Ca$_2$MgO$_8$P$_2$ (R$\bar{3}$m) by revTPSS (remark: doubtful) => hole conductivity effective mass (directional harmonic mean) 3.377 m_0
Al$_6$InO$_{12}$Y (P1) by DFT (PBE) (remark: doubtful) => hole conductivity effective mass (directional harmonic mean) 3.464 m_0
SSb$_2$SeTe (R3m) by PBE+D3(BJ) => hole conductivity effective mass (directional harmonic mean) 0.206 m_0, Hill shear modulus 24.63 GPa, polycrystalline Young's modulus (Hill) 61.05 GPa, elastic stiffness constant C$_{11}$ 86.88 GPa, elastic stiffness constant C$_{12}$ 27.66 GPa
Ca6N2BiSb (Fm-3m) by LDA (VWN) => hole conductivity effective mass (directional harmonic mean) 0.128 m_0
AlB$_{10}$N$_{12}$Sc (Imm2) by PBE+D3(BJ) (remark: doubtful) => hole conductivity effective mass (directional harmonic mean) 2.372 m_0
BN (P-6m2) by DFT (PBE) (remark: doubtful) => hole conductivity effective mass (directional harmonic mean) 0.900 m_0
Ge$_2$SSe$_2$Sn$_2$Te (Pm) by DFT (PBEsol) => hole conductivity effective mass (directional harmonic mean) 0.272 m_0
BrKO$_3$ (R3m) by DFT-LDA => hole conductivity effective mass (directional harmonic mean) 1.059 m_0
CdH$_2$O$_2$ (P$\bar{3}$m1), two-dimensional structure, 3 layers by PBEsol+D3(BJ) => hole conductivity effective mass (directional harmonic mean) 1.013 m_0
In$_6$SSe$_3$Te$_2$ (Cm) by PBE+D3(BJ) => hole conductivity effective mass (directional harmonic mean) 0.242 m_0, E$_{mix}$ (ref. In$_6$Se$_5$S and In$_6$Te$_5$S, both Cm) 7.832 meV per atom
BiS$_3$Sb (Cm), two-dimensional structure, 1 layer by r2SCAN meta-GGA => hole conductivity effective mass (directional harmonic mean) 1.413 m_0
ordered Hf$_{0.8}$Zr$_{0.2}$Se$_2$ (C2/m) by r2SCAN+D3(BJ) => hole conductivity effective mass (directional harmonic mean) 0.541 m_0